{"compound": "PSN", "space_group": "Amm2", "method": "LDA", "enthalpy of formation [eV atom⁻¹]": -2.7}
{"compound": "rutile GeO2", "space_group": "P42/mnm", "system": "+0.5% biaxial strain in the (001) plane", "method": "PBE+D3(BJ)-ATM", "reciprocal of the direction-averaged inverse hole effective mass [m0]": 1.335, "E(ε) − E(0) [meV/atom]": 0.481, "avg. in-plane stress (+ = tension) [GPa]": 1.640}
{"compound": "1T-hafnium(IV) telluride", "space_group": "P-3m1", "method": "LDA", "wavenumber of the lowest-lying optical phonon at the Brillouin zone centre (negative if imaginary) [1/cm]": 105.8}
{"compound": "diantimony trisulfide", "space_group": "R-3m", "system": "+1% biaxial strain in the (0001) plane, other dimensions held", "method": "PBE+D3(BJ)", "E(ε) − E(0) [meV/atom]": 1.846, "avg. in-plane stress (+ = tension) [GPa]": 1.251}
{"compound": "Ta3SeI7", "space_group": "P63mc", "system": "at 2 GPa", "method": "PBE0@PBE", "calculated minimum direct band gap [eV]": 1.913}
{"compound": "Ga₂Al₃As₄P", "space_group": "R3m", "method": "PBE+D3(BJ)", "enthalpy of formation [eV atom⁻¹]": -0.4}
{"compound": "LaScAl₂O₆ (lanthanum scandium aluminum oxide)", "space_group": "Imm2", "system": "+0.5% uniaxial strain along [001]", "method": "r²SCAN", "cell parameter a [angstrom]": 5.296, "lattice constant b [angstrom]": 7.401, "cell length c [angstrom]": 5.253, "density [g cm⁻³]": 5.385, "mean distance to the closest neighbouring atom [angstrom]": 1.962, "shortest Al–neighbor distance in the first coordination shell [angstrom]": 1.870}
{"compound": "ruthenia", "space_group": "P4₂/mnm", "method": "WC", "wavenumber of the lowest-lying optical phonon at the Brillouin zone centre (negative if imaginary) [1/cm]": 172.8}
{"compound": "CaCNi₃", "space_group": "Pm-3m", "method": "r2SCAN+rVV10", "magnetic moment per atom [μB/atom]": 0.4}
{"compound": "BiSb3Se2Te4", "space_group": "Imm2", "method": "r²SCAN", "enthalpy of formation [eV atom⁻¹]": 0.0}
{"compound": "Ga₃AlAs₄ (gallium aluminum arsenide)", "space_group": "Pmm2", "system": "+2% uniaxial strain along [100]", "method": "HSE06@PBE", "calculated band gap [eV]": 1.4, "expt.": "Ga0.75Al0.25As (alloy, F-43m): band gap = 1.81 eV (film, 300 K, direct, reflectivity)"}
{"compound": "tetragonal lead(II) titanate", "system": "+3% uniaxial strain along [001]", "method": "GGA-PBE", "calculated band gap [eV]": 1.8}
{"compound": "PbCdS₂ (lead cadmium sulfide)", "space_group": "P3m1", "method": "HSE", "calculated band gap [eV]": 1.9}
{"compound": "antiperovskite Sc₃AlC", "method": "LDA", "bulk modulus [GPa]": 112}
{"compound": "intermetallic CrIr₃", "space_group": "Pm-3m", "method": "GGA-PBEsol", "magnetic moment per atom [μB/atom]": 0.3}
{"compound": "intermetallic Pt₃Au", "space_group": "Pm-3m", "method": "WC", "remark": "without LO-TO splitting", "top zone-centre optical mode [1/cm]": 198}